Computed values

Ga₄Se₃S₃ (P1, No. 1); PBE+D4 (remark: doubtful: it includes the strain energy of another functional's geometry); excess enthalpy over a mechanical mixture of Cc Ga₂Se₃ and Cc Ga₂S₃ 8.176 meV/atom